Relaxed structures from a DFT study of Cl substituting for Al at the coincidence interface of Al-terminated θ-CuAl2(001) with N-terminated WC-type TaN(0001)

They can include metastable forms and reference structures, such as a clean host or a free molecule. Learned potentials proposed many of the starting structures, and made any amorphous part.

A periodic cell (Al69ClCu35N60Ta45), relaxed in r2SCAN with the first 48 atoms held:
210
Lattice="6.0007 6.0007 0 -12.0015 6.0007 0 1.5852 -1.3009 23.6396" pbc="T T T"
Al -7.888 7.92 0.048
Al -6.101 5.564 0.121
Cu -2.649 1.955 0.207
Cu -4.348 3.861 0.344
Cu -5.014 10.534 0.313
Cu 1.982 3.506 0.373
Ta 2.414 3.296 19.545
Ta -8.792 6.501 19.523
Ta 0.441 1.294 19.583
Ta -2.379 2.1 19.61
Ta -5.167 2.895 19.628
Ta -8.007 3.704 19.608
Ta -0.363 4.107 19.622
Ta 4.445 5.267 19.611
Ta -6.003 5.741 19.588
Ta 1.62 6.073 19.624
Ta -3.972 7.672 19.572
Ta -6.811 8.509 19.629
Ta -4.737 10.483 19.587
Ta -3.17 4.881 19.679
Ta -1.151 6.881 19.659
N 3.539 2.09 20.931
N -4.884 4.519 20.934
N -5.588 7.357 20.91
N 1.65 0.088 20.95
N -1.157 0.886 21.026
N -3.944 1.644 20.988
N 0.851 2.896 20.973
N -1.916 3.66 20.967
N 5.71 4.121 21.015
N 2.834 4.846 21.013
N -7.643 5.353 20.952
N 0.045 5.705 20.963
N -2.757 6.54 20.968
N -3.585 9.213 20.992
N -0.752 8.518 21.182
Al 0.135 -0.305 21.998
Al -0.708 2.571 22.012
Al -6.489 4.3 21.966
Al 3.184 6.413 22.008
Al -2.411 8.03 22.04
Al -5.239 8.851 21.987
Al 2.431 3.262 22.124
Cu -4.394 6.072 22.137
Al -8.789 6.513 22.086
Al 0.871 7.958 22.419
Cu -2.256 4.601 22.759
Al 0.235 5.35 22.809
Cu -0.258 2.576 0.235
Cu 0.578 7.696 0.607
Cu 4.319 4.391 0.686
Cu -1.959 4.663 0.657
Cu -8.522 5.139 0.689
Cu -5.395 7.976 0.73
Al -10.364 6.814 1.009
Al 2.275 5.907 1.366
Al -3.275 8.911 1.646
Al -3.911 6.03 1.689
Al -1.082 0.685 1.773
Al -1.297 6.9 2.034
Al 0.145 4.223 2.146
Al -5.984 3.751 2.207
Al -3.126 2.696 2.329
Al -7.196 6.715 2.292
Al -8.922 8.715 2.409
Al -6.011 9.861 2.407
Cu 0.788 1.875 3.041
Cu -8.129 4.592 3.103
Cu -2.155 4.814 3.103
Cu 3.869 4.839 3.182
Cu 0.828 7.534 3.152
Cu -5.102 7.68 3.157
Al -1.191 2.701 4.339
Al -9.282 6.686 4.253
Al -4.301 3.76 4.431
Al 5.869 5.744 4.408
Al -3.114 6.776 4.365
Al -1.222 8.64 4.447
Al -4.184 9.792 4.363
Al -6.12 5.625 4.458
Al -0.133 5.65 4.541
Al 2.864 6.725 4.456
Al -7.304 8.624 4.549
Al 1.744 3.788 4.551
Cu -2.208 4.729 5.497
Cu -8.219 4.774 5.512
Cu -5.165 7.751 5.514
Cu 0.781 1.7 5.616
Cu 0.784 7.668 5.647
Cu 3.82 4.712 5.657
Al -3.136 2.718 6.546
Al -4.256 5.654 6.633
Al -1.238 0.778 6.738
Al -6.261 3.779 6.736
Al -10.235 5.753 6.687
Al -7.195 6.786 6.728
Al -3.162 8.768 6.663
Al -0.212 3.634 6.766
Al -1.317 6.705 6.8
Al -6.238 9.745 6.794
Al 2.763 2.678 6.86
Al 1.846 5.475 6.918
Cu -5.065 7.745 7.924
Cu -2.151 4.587 7.97
Cu -8.336 4.779 8.004
Al 0.861 7.67 8.155
Cu -4.418 3.947 8.571
Al 4.25 5.125 8.844
Al -4.831 10.315 8.93
Al -2.5 2.141 9.02
Al -8.722 6.952 9.004
Al -6.15 5.731 9.083
Al -3.436 6.286 9.108
Cu -3.074 8.68 9.146
Cu -6.716 3.255 9.217
Cu -6.866 8.688 9.226
Cu 2.519 3.393 9.267
Cu -0.167 4.235 9.273
Cu -1.041 6.687 9.319
Cu 1.857 5.898 9.356
Cl 0.434 1.312 9.652
Al -9.17 4.892 11.132
Al 4.029 3.694 11.232
Al 5.986 5.627 11.232
Al -7.154 6.927 11.246
Al 0.531 7.243 11.225
Al -2.237 7.992 11.239
Al -5.151 8.89 11.195
Al 2.097 1.758 11.289
Al -0.912 2.633 11.251
Al 1.264 4.481 11.265
Al -1.518 5.249 11.268
Al 3.183 6.553 11.289
Al -6.296 4.105 11.355
Al -4.379 6.024 11.398
N -1.159 0.906 12.264
N 0.835 2.88 12.32
N -7.594 5.295 12.296
N -10.379 6.103 12.258
N -5.553 7.317 12.319
N -3.554 9.294 12.302
N -6.364 10.084 12.339
N -1.921 3.743 12.414
N -4.819 4.541 12.432
N 2.864 4.877 12.367
N 0.057 5.687 12.389
N -2.744 6.488 12.372
N 2.017 7.64 12.404
N -8.337 8.095 12.359
N -0.738 8.475 12.355
Ta 0.424 1.3 13.774
Ta -2.384 2.117 13.772
Ta -5.146 2.893 13.788
Ta 2.441 3.293 13.813
Ta -7.972 3.694 13.794
Ta -0.355 4.097 13.826
Ta -3.164 4.882 13.797
Ta 4.436 5.303 13.803
Ta -5.98 5.706 13.821
Ta 1.641 6.088 13.83
Ta -8.774 6.49 13.785
Ta -1.154 6.892 13.832
Ta -3.958 7.705 13.805
Ta -6.758 8.501 13.806
Ta -4.764 10.502 13.78
N 1.624 0.096 15.216
N -1.174 0.905 15.227
N -3.969 1.701 15.245
N 3.635 2.095 15.229
N 0.83 2.889 15.235
N -1.972 3.701 15.246
N 5.636 4.102 15.231
N -4.772 4.5 15.245
N 2.841 4.898 15.246
N -7.58 5.292 15.234
N -5.566 7.306 15.242
N -0.765 8.501 15.249
N -3.568 9.301 15.23
N 0.03 5.703 15.269
N -2.769 6.495 15.253
Ta 0.426 1.293 16.682
Ta -2.369 2.096 16.702
Ta -5.169 2.896 16.713
Ta 2.432 3.295 16.686
Ta -7.964 3.688 16.698
Ta -0.371 4.096 16.713
Ta -3.169 4.894 16.722
Ta 4.436 5.298 16.698
Ta -5.968 5.694 16.7
Ta 1.633 6.098 16.716
Ta -8.772 6.492 16.672
Ta -1.166 6.895 16.726
Ta -3.964 7.689 16.698
Ta -6.767 8.498 16.697
Ta -4.768 10.493 16.686
N 1.616 0.096 18.099
N -1.173 0.894 18.122
N -3.975 1.702 18.145
N 3.625 2.102 18.098
N 0.822 2.891 18.11
N 5.631 4.097 18.128
N 2.838 4.9 18.125
N -7.579 5.295 18.111
N -5.588 7.31 18.114
N -0.77 8.501 18.149
N -3.569 9.293 18.116
N -1.98 3.698 18.152
N -4.775 4.499 18.152
N 0.027 5.701 18.15
N -2.763 6.48 18.153

A periodic cell (Al69ClCu35N60Ta45), relaxed in r2SCAN with the first 48 atoms held:
210
Lattice="6.0007 6.0007 0 -12.0015 6.0007 0 1.5852 -1.3009 23.6396" pbc="T T T"
Al -7.888 7.92 0.048
Al -6.101 5.564 0.121
Cu -2.649 1.955 0.207
Cu -4.348 3.861 0.344
Cu -5.014 10.534 0.313
Cu 1.982 3.506 0.373
Ta 2.414 3.296 19.545
Ta -8.792 6.501 19.523
Ta 0.441 1.294 19.583
Ta -2.379 2.1 19.61
Ta -5.167 2.895 19.628
Ta -8.007 3.704 19.608
Ta -0.363 4.107 19.622
Ta 4.445 5.267 19.611
Ta -6.003 5.741 19.588
Ta 1.62 6.073 19.624
Ta -3.972 7.672 19.572
Ta -6.811 8.509 19.629
Ta -4.737 10.483 19.587
Ta -3.17 4.881 19.679
Ta -1.151 6.881 19.659
N 3.539 2.09 20.931
N -4.884 4.519 20.934
N -5.588 7.357 20.91
N 1.65 0.088 20.95
N -1.157 0.886 21.026
N -3.944 1.644 20.988
N 0.851 2.896 20.973
N -1.916 3.66 20.967
N 5.71 4.121 21.015
N 2.834 4.846 21.013
N -7.643 5.353 20.952
N 0.045 5.705 20.963
N -2.757 6.54 20.968
N -3.585 9.213 20.992
N -0.752 8.518 21.182
Al 0.135 -0.305 21.998
Al -0.708 2.571 22.012
Al -6.489 4.3 21.966
Al 3.184 6.413 22.008
Al -2.411 8.03 22.04
Al -5.239 8.851 21.987
Al 2.431 3.262 22.124
Cu -4.394 6.072 22.137
Al -8.789 6.513 22.086
Al 0.871 7.958 22.419
Cu -2.256 4.601 22.759
Al 0.235 5.35 22.809
Cu -0.271 2.595 0.234
Cu 0.559 7.705 0.567
Cu 4.335 4.397 0.684
Cu -1.982 4.702 0.656
Cu -8.513 5.175 0.704
Cu -5.375 7.989 0.727
Al -10.363 6.831 1.01
Al 2.291 5.934 1.406
Al -3.931 6.043 1.714
Al -3.277 8.955 1.673
Al -1.057 0.701 1.754
Al -1.307 6.972 2.012
Al 0.144 4.297 2.08
Al -6.035 3.82 2.169
Al -3.037 2.795 2.303
Al -7.16 6.759 2.293
Al -8.887 8.758 2.397
Al -5.97 9.885 2.408
Cu 0.813 1.953 3.018
Cu -8.135 4.668 3.121
Cu -2.12 4.898 3.115
Cu 0.852 7.668 3.053
Cu 3.936 4.868 3.182
Cu -5.085 7.722 3.185
Al 2.951 6.843 4.249
Al -9.239 6.748 4.266
Al -1.137 2.808 4.357
Al -4.257 3.915 4.365
Al 5.942 5.829 4.386
Al -3.1 6.847 4.397
Al -1.222 8.725 4.421
Al -4.153 9.819 4.398
Al 1.8 3.895 4.489
Al -6.117 5.713 4.491
Al -0.127 5.776 4.452
Al -7.257 8.661 4.526
Cu -8.205 4.822 5.53
Cu -2.147 4.816 5.523
Cu 0.808 7.817 5.524
Cu 0.848 1.83 5.582
Cu -5.136 7.8 5.573
Cu 3.912 4.806 5.654
Al -3.148 2.779 6.447
Al 1.833 5.791 6.475
Al -1.176 0.933 6.669
Al -6.193 3.831 6.726
Al -4.205 5.75 6.692
Al -10.199 5.856 6.741
Al -6.104 9.8 6.699
Al 2.805 2.718 6.847
Al -0.072 3.821 6.836
Al -7.194 6.867 6.777
Al -1.251 6.863 6.76
Al -3.148 8.815 6.793
Cu -8.21 4.829 7.953
Cu -2.068 4.833 7.983
Cu -5.132 7.865 8.029
Al 0.959 7.705 8.147
Al 3.807 4.92 8.23
Cu -4.324 3.989 8.547
Al -2.138 2.474 8.715
Cu 1.273 5.338 8.735
Al 0.532 1.459 8.871
Al -5.152 10.666 8.989
Al -6.082 5.718 9.078
Al -3.325 6.577 9.106
Al -8.779 6.883 9.054
Cu -6.743 3.203 9.189
Cu -7.051 8.876 9.196
Cu 2.367 3.201 9.329
Cu -3.291 9.077 9.33
Cu -0.322 3.784 9.431
Cu -0.836 6.603 9.36
Cl 3.311 6.833 10.094
Al -9.161 4.875 11.188
Al -7.17 6.908 11.243
Al -2.258 8 11.226
Al -5.172 8.916 11.173
Al 0.011 -0.222 11.322
Al 2.024 1.702 11.313
Al 3.96 3.683 11.299
Al -6.308 4.107 11.349
Al 1.27 4.443 11.298
Al -1.525 5.193 11.265
Al 0.531 7.311 11.342
Al -0.874 2.477 11.392
Al -4.385 6.024 11.368
N -7.591 5.281 12.31
N 0.056 5.667 12.347
N -10.345 6.075 12.322
N -5.562 7.325 12.288
N -6.372 10.103 12.283
N -1.083 0.899 12.425
N 0.837 2.86 12.379
N -1.929 3.709 12.408
N -4.831 4.545 12.424
N 2.821 4.806 12.384
N -2.748 6.474 12.352
N -8.355 8.061 12.351
N -0.766 8.48 12.355
N -3.57 9.286 12.351
N 1.943 7.698 12.493
Ta -2.41 2.085 13.747
Ta 0.437 1.288 13.842
Ta -5.168 2.895 13.81
Ta 2.435 3.275 13.828
Ta -0.367 4.086 13.834
Ta -3.172 4.868 13.793
Ta 4.41 5.311 13.77
Ta -5.984 5.705 13.818
Ta 1.643 6.085 13.794
Ta -8.768 6.479 13.806
Ta -1.168 6.879 13.83
Ta -3.967 7.696 13.802
Ta -6.766 8.5 13.797
Ta -1.981 9.685 13.807
Ta -4.773 10.488 13.795
N 1.63 0.078 15.245
N -1.182 0.892 15.242
N -3.982 1.692 15.248
N 3.639 2.087 15.24
N 5.626 4.097 15.235
N 2.833 4.893 15.244
N -7.579 5.285 15.246
N -5.571 7.303 15.244
N -3.575 9.29 15.241
N 0.82 2.894 15.267
N -1.984 3.69 15.251
N -4.775 4.503 15.255
N 0.025 5.697 15.269
N -2.775 6.487 15.253
N -0.779 8.491 15.263
Ta 0.421 1.288 16.698
Ta -2.376 2.091 16.699
Ta -5.174 2.891 16.717
Ta 2.429 3.293 16.691
Ta -7.967 3.682 16.704
Ta -0.378 4.092 16.715
Ta -3.172 4.888 16.721
Ta 4.43 5.292 16.693
Ta -5.97 5.691 16.702
Ta 1.628 6.093 16.708
Ta -8.772 6.486 16.681
Ta -1.17 6.888 16.725
Ta -3.968 7.683 16.699
Ta -6.769 8.495 16.695
Ta -4.773 10.486 16.692
N 1.615 0.092 18.107
N -1.179 0.89 18.127
N -3.978 1.698 18.148
N 3.625 2.1 18.102
N 0.819 2.891 18.118
N 5.628 4.094 18.131
N 2.835 4.899 18.126
N -7.579 5.292 18.116
N -5.589 7.308 18.116
N -3.571 9.289 18.121
N -1.983 3.695 18.154
N -4.778 4.497 18.156
N 0.025 5.699 18.152
N -2.765 6.477 18.156
N -0.773 8.497 18.154

A periodic cell (Al69ClCu35N60Ta45), relaxed in r2SCAN with the first 48 atoms held:
210
Lattice="6.0007 6.0007 0 -12.0015 6.0007 0 1.5852 -1.3009 23.6396" pbc="T T T"
Al -7.888 7.92 0.048
Al -6.101 5.564 0.121
Cu -2.649 1.955 0.207
Cu -4.348 3.861 0.344
Cu -5.014 10.534 0.313
Cu 1.982 3.506 0.373
Ta 2.414 3.296 19.545
Ta -8.792 6.501 19.523
Ta 0.441 1.294 19.583
Ta -2.379 2.1 19.61
Ta -5.167 2.895 19.628
Ta -8.007 3.704 19.608
Ta -0.363 4.107 19.622
Ta 4.445 5.267 19.611
Ta -6.003 5.741 19.588
Ta 1.62 6.073 19.624
Ta -3.972 7.672 19.572
Ta -6.811 8.509 19.629
Ta -4.737 10.483 19.587
Ta -3.17 4.881 19.679
Ta -1.151 6.881 19.659
N 3.539 2.09 20.931
N -4.884 4.519 20.934
N -5.588 7.357 20.91
N 1.65 0.088 20.95
N -1.157 0.886 21.026
N -3.944 1.644 20.988
N 0.851 2.896 20.973
N -1.916 3.66 20.967
N 5.71 4.121 21.015
N 2.834 4.846 21.013
N -7.643 5.353 20.952
N 0.045 5.705 20.963
N -2.757 6.54 20.968
N -3.585 9.213 20.992
N -0.752 8.518 21.182
Al 0.135 -0.305 21.998
Al -0.708 2.571 22.012
Al -6.489 4.3 21.966
Al 3.184 6.413 22.008
Al -2.411 8.03 22.04
Al -5.239 8.851 21.987
Al 2.431 3.262 22.124
Cu -4.394 6.072 22.137
Al -8.789 6.513 22.086
Al 0.871 7.958 22.419
Cu -2.256 4.601 22.759
Al 0.235 5.35 22.809
Cu -0.263 2.6 0.235
Cu 0.61 7.695 0.6
Cu 4.342 4.395 0.676
Cu -1.957 4.69 0.66
Cu -8.515 5.186 0.695
Cu -5.352 7.985 0.711
Al -10.347 6.838 0.998
Al 2.319 5.933 1.419
Al -3.224 8.939 1.62
Al -1.033 0.685 1.719
Al -3.878 6.049 1.693
Al -1.245 6.962 2.041
Al 0.169 4.306 2.094
Al -3.022 2.767 2.332
Al -5.864 3.849 2.264
Al -7.124 6.765 2.291
Al -8.869 8.769 2.39
Al -5.977 9.855 2.4
Cu 0.818 1.97 2.979
Cu -8.047 4.628 3.083
Cu -2.075 4.878 3.124
Cu 0.905 7.643 3.124
Cu -5.027 7.722 3.15
Cu 3.95 4.885 3.167
Al -9.229 6.701 4.151
Al 5.974 5.828 4.345
Al -4.094 9.832 4.337
Al -1.129 2.789 4.386
Al 2.96 6.808 4.396
Al -3.027 6.86 4.364
Al -4.158 3.83 4.495
Al 1.846 3.941 4.497
Al -6.03 5.691 4.471
Al -0.048 5.778 4.507
Al -7.267 8.645 4.532
Al -1.112 8.693 4.452
Cu 0.891 1.847 5.508
Cu -8.144 4.83 5.48
Cu -2.097 4.823 5.523
Cu -5.094 7.819 5.517
Cu 3.973 4.792 5.638
Cu 0.936 7.798 5.661
Al -4.161 5.794 6.621
Al -5.976 9.887 6.599
Al -1.071 0.844 6.697
Al -6.145 3.847 6.713
Al -10.137 5.944 6.673
Al -7.216 6.908 6.735
Al -3.059 8.776 6.715
Al -2.982 2.787 6.754
Al 2.824 2.809 6.816
Al -0.023 3.847 6.775
Al 2.013 5.772 6.809
Al -1.063 6.819 6.825
Cu -8.237 4.828 7.874
Cu -2.099 4.896 7.946
Cu -5.089 7.909 7.921
Al 1.043 7.778 8.388
Cu -4.492 4.259 8.544
Al 4.221 4.765 8.503
Cu 3.423 6.982 8.72
Al -4.938 10.607 8.928
Al 0.341 1.415 8.984
Al -6.226 5.908 9.089
Al -3.436 6.562 9.11
Al -8.915 6.774 9.075
Cu 2.436 3.071 9.24
Cu -6.741 3.339 9.16
Cu -0.415 3.8 9.275
Cu -6.984 8.558 9.273
Cu -3.181 9 9.268
Cu -1.008 6.792 9.361
Al -2.714 3.147 9.63
Cl 1.382 4.994 10.002
Al -9.18 4.888 11.19
Al 6.009 5.738 11.23
Al -5.174 8.892 11.17
Al 1.972 1.734 11.325
Al 3.99 3.698 11.282
Al -6.332 4.12 11.346
Al -1.515 5.25 11.318
Al 3.181 6.476 11.282
Al -7.2 6.916 11.287
Al -2.306 8.012 11.262
Al -0.716 2.553 11.379
Al -4.4 6.019 11.385
Al 0.384 7.217 11.364
N -1.18 0.892 12.304
N -7.605 5.283 12.326
N -10.376 6.073 12.322
N -5.572 7.313 12.319
N 1.99 7.592 12.316
N -8.373 8.077 12.341
N -3.572 9.279 12.334
N -6.357 10.095 12.289
N 0.834 2.818 12.429
N -1.935 3.703 12.399
N -4.842 4.533 12.42
N 2.941 4.892 12.397
N -2.777 6.477 12.375
N -0.778 8.492 12.355
N -0.058 5.737 12.478
Ta 0.419 1.278 13.824
Ta -2.406 2.101 13.763
Ta -5.163 2.884 13.781
Ta 2.421 3.304 13.776
Ta -0.355 4.091 13.805
Ta -3.182 4.864 13.798
Ta 4.441 5.296 13.813
Ta -5.993 5.698 13.826
Ta 1.621 6.055 13.781
Ta -8.785 6.485 13.804
Ta -3.98 7.693 13.813
Ta -6.773 8.497 13.8
Ta -1.985 9.688 13.812
Ta -4.775 10.486 13.79
Ta -1.19 6.89 13.856
N 1.622 0.083 15.239
N -3.984 1.685 15.232
N 3.623 2.096 15.232
N 0.822 2.888 15.243
N -1.982 3.69 15.245
N 5.63 4.088 15.241
N -4.784 4.489 15.244
N 2.831 4.894 15.237
N -7.587 5.286 15.247
N -5.579 7.299 15.248
N -3.579 9.29 15.243
N -1.193 0.903 15.25
N 0.016 5.695 15.265
N -2.79 6.482 15.268
N -0.774 8.499 15.26
Ta 0.418 1.29 16.693
Ta -2.38 2.091 16.698
Ta -5.175 2.888 16.711
Ta 2.425 3.294 16.679
Ta -7.97 3.683 16.705
Ta -0.379 4.09 16.709
Ta -3.176 4.884 16.722
Ta 4.428 5.294 16.7
Ta -5.975 5.688 16.704
Ta 1.625 6.093 16.703
Ta -8.777 6.489 16.678
Ta -1.174 6.888 16.73
Ta -3.973 7.682 16.703
Ta -6.776 8.493 16.696
Ta -4.775 10.486 16.693
N 1.613 0.093 18.105
N -1.18 0.891 18.127
N -3.98 1.697 18.145
N 3.621 2.101 18.1
N 0.819 2.891 18.113
N 5.627 4.093 18.131
N 2.832 4.898 18.124
N -7.582 5.293 18.116
N 0.025 5.698 18.15
N -5.593 7.307 18.117
N -3.573 9.289 18.121
N -1.984 3.695 18.153
N -4.78 4.494 18.154
N -2.768 6.475 18.157
N -0.773 8.498 18.153

A periodic cell (Al70Cu35N60Ta45), relaxed in r2SCAN with the first 48 atoms held:
210
Lattice="6.0007 6.0007 0 -12.0015 6.0007 0 1.5852 -1.3009 23.6396" pbc="T T T"
Al -7.888 7.92 0.048
Al -6.101 5.564 0.121
Cu -2.649 1.955 0.207
Cu -4.348 3.861 0.344
Cu -5.014 10.534 0.313
Cu 1.982 3.506 0.373
Ta 2.414 3.296 19.545
Ta -8.792 6.501 19.523
Ta 0.441 1.294 19.583
Ta -2.379 2.1 19.61
Ta -5.167 2.895 19.628
Ta -8.007 3.704 19.608
Ta -0.363 4.107 19.622
Ta 4.445 5.267 19.611
Ta -6.003 5.741 19.588
Ta 1.62 6.073 19.624
Ta -3.972 7.672 19.572
Ta -6.811 8.509 19.629
Ta -4.737 10.483 19.587
Ta -3.17 4.881 19.679
Ta -1.151 6.881 19.659
N 3.539 2.09 20.931
N -4.884 4.519 20.934
N -5.588 7.357 20.91
N 1.65 0.088 20.95
N -1.157 0.886 21.026
N -3.944 1.644 20.988
N 0.851 2.896 20.973
N -1.916 3.66 20.967
N 5.71 4.121 21.015
N 2.834 4.846 21.013
N -7.643 5.353 20.952
N 0.045 5.705 20.963
N -2.757 6.54 20.968
N -3.585 9.213 20.992
N -0.752 8.518 21.182
Al 0.135 -0.305 21.998
Al -0.708 2.571 22.012
Al -6.489 4.3 21.966
Al 3.184 6.413 22.008
Al -2.411 8.03 22.04
Al -5.239 8.851 21.987
Al 2.431 3.262 22.124
Cu -4.394 6.072 22.137
Al -8.789 6.513 22.086
Al 0.871 7.958 22.419
Cu -2.256 4.601 22.759
Al 0.235 5.35 22.809
Cu -0.265 2.587 0.238
Cu 0.607 7.694 0.603
Cu 4.338 4.395 0.687
Cu -1.954 4.684 0.662
Cu -8.516 5.182 0.697
Cu -5.362 7.979 0.72
Al -10.363 6.829 1.007
Al 2.309 5.925 1.424
Al -3.239 8.939 1.63
Al -3.878 6.038 1.694
Al -1.057 0.692 1.76
Al -1.256 6.964 2.042
Al 0.17 4.274 2.108
Al -3.039 2.772 2.324
Al -5.883 3.839 2.255
Al -7.141 6.751 2.297
Al -8.887 8.748 2.396
Al -5.974 9.856 2.403
Cu 0.813 1.934 3.018
Cu -8.063 4.621 3.094
Cu -2.073 4.869 3.127
Cu 0.893 7.638 3.132
Cu 3.939 4.853 3.193
Cu -5.039 7.706 3.153
Al -9.237 6.698 4.206
Al -1.143 2.763 4.391
Al 5.955 5.788 4.379
Al -3.04 6.843 4.364
Al 2.962 6.802 4.362
Al -4.105 9.805 4.356
Al -4.169 3.817 4.493
Al 1.82 3.889 4.519
Al -6.042 5.669 4.476
Al -0.055 5.764 4.516
Al -7.264 8.624 4.527
Al -1.129 8.688 4.459
Cu -8.159 4.807 5.495
Cu -2.098 4.805 5.519
Cu -5.098 7.786 5.517
Cu 0.854 1.801 5.554
Cu 3.934 4.746 5.668
Cu 0.911 7.792 5.665
Al -4.156 5.762 6.643
Al -6.019 9.803 6.635
Al -1.1 0.778 6.742
Al -2.971 2.757 6.715
Al -6.165 3.857 6.739
Al 1.955 5.773 6.701
Al -10.179 5.859 6.694
Al -7.2 6.859 6.744
Al -3.075 8.768 6.745
Al 2.821 2.693 6.809
Al -0.025 3.785 6.825
Al -1.129 6.842 6.823
Cu -8.249 4.802 7.912
Cu -2.072 4.834 7.92
Cu -5.065 7.834 7.927
Al 1.037 7.829 8.315
Al 4.05 4.629 8.446
Cu -4.486 4.253 8.626
Cu 3.36 6.872 8.78
Al -5.059 10.614 8.948
Al 0.272 1.376 9.014
Al -6.241 5.875 9.086
Al -3.302 6.567 9.091
Al -8.935 6.777 9.06
Cu 2.245 3.052 9.226
Cu -6.805 3.226 9.175
Cu -0.305 3.819 9.311
Cu -6.945 8.544 9.261
Cu -3.285 9.022 9.306
Al 1.493 5.373 9.355
Cu -0.809 6.575 9.362
Al -2.61 3.092 9.523
Al 3.919 3.702 11.227
Al -9.175 4.88 11.183
Al -2.271 7.997 11.23
Al -5.182 8.903 11.191
Al 1.957 1.759 11.32
Al -6.318 4.11 11.329
Al -1.447 5.218 11.316
Al 6.01 5.741 11.259
Al 3.141 6.513 11.317
Al -7.201 6.921 11.277
Al -0.714 2.571 11.386
Al -4.375 6.014 11.357
Al 0.444 7.203 11.364
N -1.191 0.899 12.299
N -7.601 5.284 12.312
N -10.373 6.08 12.315
N -5.566 7.312 12.299
N -8.38 8.085 12.327
N -0.763 8.485 12.347
N -3.572 9.287 12.34
N -6.376 10.097 12.282
N 0.828 2.819 12.448
N -1.923 3.71 12.41
N -4.835 4.54 12.413
N 2.908 4.897 12.376
N -2.762 6.479 12.361
N 1.998 7.635 12.37
N -0.029 5.736 12.487
Ta 0.416 1.278 13.828
Ta -2.4 2.111 13.776
Ta -5.159 2.893 13.785
Ta 2.418 3.306 13.776
Ta -0.35 4.095 13.817
Ta -3.175 4.872 13.791
Ta 4.432 5.296 13.802
Ta -5.99 5.703 13.814
Ta 1.624 6.064 13.796
Ta -8.785 6.489 13.795
Ta -1.184 6.895 13.849
Ta -3.976 7.698 13.802
Ta -6.777 8.503 13.788
Ta -1.983 9.691 13.803
Ta -4.776 10.489 13.788
N 1.623 0.084 15.236
N -3.982 1.692 15.242
N 3.624 2.097 15.227
N 0.824 2.888 15.248
N 5.628 4.091 15.235
N -4.781 4.497 15.242
N 2.831 4.895 15.239
N -7.585 5.29 15.24
N -5.578 7.303 15.24
N -3.578 9.293 15.237
N -1.193 0.902 15.251
N -1.98 3.696 15.251
N 0.019 5.7 15.272
N -2.786 6.487 15.262
N -0.773 8.503 15.259
Ta 0.419 1.29 16.694
Ta -2.379 2.094 16.702
Ta -5.175 2.892 16.711
Ta 2.426 3.294 16.679
Ta -7.97 3.686 16.701
Ta -0.378 4.093 16.712
Ta -3.176 4.889 16.72
Ta 4.428 5.294 16.698
Ta -5.974 5.692 16.699
Ta 1.626 6.096 16.707
Ta -8.776 6.49 16.674
Ta -1.173 6.892 16.729
Ta -3.972 7.685 16.698
Ta -6.775 8.494 16.691
Ta -4.775 10.487 16.69
N 1.614 0.093 18.105
N -1.179 0.891 18.128
N -3.979 1.699 18.147
N 3.622 2.101 18.099
N 0.82 2.891 18.114
N 5.627 4.094 18.13
N 2.833 4.899 18.125
N -7.581 5.294 18.114
N -5.592 7.309 18.115
N -3.572 9.29 18.119
N -1.984 3.697 18.154
N -4.779 4.497 18.154
N 0.024 5.7 18.151
N -2.767 6.477 18.156
N -0.774 8.5 18.153
